Simulation summary

CdCuAg (No. 74)
functional: MACE-MPA-0 (machine-learned potential)
lowest zone-centre optic mode frequency (negative when imaginary): -39.98 1/cm

Bi₁₂Os₄La (No. 204)
functional: DFT-PBE
lowest zone-centre optic mode frequency (negative when imaginary): 20.32 1/cm

TiCuAl2 (R3m)
functional: EAM (force field)
lowest zone-centre optic mode frequency (negative when imaginary): 85.82 1/cm

ZnHg₂S₂Se (No. 156)
functional: PET-OMat-S (machine-learned potential)
lowest zone-centre optic mode frequency (negative when imaginary): 24.66 1/cm

Ru₄Ge₃C (No. 146)
functional: DFT-PBE
lowest zone-centre optic mode frequency (negative when imaginary): 117.9 1/cm

ZnCuO₂ (No. 156)
functional: MACE-MPA-0 (machine-learned potential)
lowest zone-centre optic mode frequency (negative when imaginary): 46.45 1/cm

ZnMgSi₂O₆ (No. 146)
functional: SevenNet-l3i5 (machine-learned potential)
lowest zone-centre optic mode frequency (negative when imaginary): 152.2 1/cm

hcp Al (P63/mmc), -0.8% biaxial strain in the (0001) plane
functional: DFT-PBE
lowest zone-centre optic mode frequency (negative when imaginary): 142.2 1/cm